## IrAl (CsCl prototype), Σ3 (112)[1-10] symmetric tilt grain boundary, Sn on Al site, solute on the Al site 1.3 Å away from the interface plane, boundary area of 0.88 nm² per solute atom
r2SCAN results
remark: not checked against measurements
bulk-to-segregation-site energy difference for the solute, substitutional in bulk IrAl as reference (negative = exothermic segregation): -0.86 eV